Simulation summary

Cl substituting for Sc at the Σ11 (113)[1-10] symmetric tilt grain boundary in L12 Al3Sc, GB solute coverage = 0.9 atoms nm⁻²
functional: r²SCAN
d_min(Cl-Sc): 2.38 Å
d_min(Cl-Al): 2.87 Å
Bader charge of the Cl solute: -0.96 e
expansion normal to the boundary relative to the clean boundary: -0.02 Å